Computed values

Calculations on a single Nb adatom at an A step (with a square microfacet) of Al(111) with PBEsol (remark: the same calculation in r2SCAN+rVV10 missed its lab check on barriers; the adatom is metastable, as it's lower once it enters or rearranges the surface; functionals disagree on its spin) yield a hopping barrier along the step's foot of 0.401 eV and a barrier for descending the step by exchange, from its upper edge of 0.058 eV.